## HgAlGaSe2Te2 (space group C2)
r2SCAN results
energy of mixing from HgGa2Se2Te2 and HgAl2Se2Te2 in the C2 structure: 1.910 meV/atom